hafnium carbide Hf2C in No. 166, (11-20) slab, 8.1 Å slab by LDA (remark: doubtful: the average over energy may be far from the value at the Fermi level itself, and can even change the other way) => density of states within about 0.2 eV of the Fermi level 0.779 states/eV per atom
LaRuCoB2 in I-4m2, (100) surface, 9.4 Å film by BEEF-vdW => density of states within about 0.2 eV of the Fermi level 0.518 states/eV per atom
Pt2NiZn in I4/mmm, (100) surface, 7.8 Å film by WC => density of states within about 0.2 eV of the Fermi level 1.026 states/eV per atom, spin polarisation near the Fermi level -41.00 %, largest spin moment on one atom 0.688 μB
hafnium nickel zinc nitride Hf2NiZnN in No. 129, (100) slab, 10.2 Å slab by HSE12 => density of states within about 0.2 eV of the Fermi level 0.346 states/eV per atom
La4N2O, film, in (11-20) orientation,, thickness ≈ 9 Å, indices referred to the ordered cell by PBEsol => density of states within about 0.2 eV of the Fermi level 0.606 states/eV per atom
Zr2Co2Au in P4/mbm, (100) surface, 6.9 Å film by r²SCAN+rVV10 => density of states within about 0.2 eV of the Fermi level 0.862 states/eV per atom
calcium sulfide Ca4S3 in No. 166, (10-11) slab, 10.2 Å slab by N12 => density of states within about 0.2 eV of the Fermi level 0.367 states/eV per atom
intermetallic TaIrCo (10-10) surface in No. 194, 7.3 Å slab by N12 => density of states within about 0.2 eV of the Fermi level 0.706 states/eV per atom
Ta2VC2, (11-20) film, about 9 Å thick (on the ordered crystal's own axes) by r2SCAN => density of states within about 0.2 eV of the Fermi level 0.580 states/eV per atom
intermetallic V3Cr2 (001) surface in No. 139, 21.8 Å slab by optB86b-vdW => density of states within about 0.2 eV of the Fermi level 1.092 states/eV per atom
intermetallic V3W2Al (110) surface in No. 123, 8.8 Å slab by HISS => density of states within about 0.2 eV of the Fermi level 0.554 states/eV per atom
intermetallic Pd2CuAl (100) surface in No. 139, 12.0 Å slab by r2SCAN (remark: doubtful) => density of states within about 0.2 eV of the Fermi level 0.304 states/eV per atom
ZrTiSn, (001) film, about 8 Å thick (on the ordered crystal's own axes), with Pb for the outermost Sn by PBEsol+SOC => density of states within about 0.2 eV of the Fermi level 1.465 states/eV per atom
Pd2Te, (001) film, about 12 Å thick by PBEsol => density of states within about 0.2 eV of the Fermi level 0.560 states/eV per atom
strontium palladium copper arsenide Sr2PdCuAs4, film, in (110) orientation,, approximately 8 Å thick, indexed in the ordered unit cell, with Ni on the outermost Pd sites by HSE06 => density of states within about 0.2 eV of the Fermi level 0.317 states/eV per atom
LaScTiIr2 in I-4m2, (100) surface, 6.4 Å film by PBEsol => density of states within about 0.2 eV of the Fermi level 0.873 states/eV per atom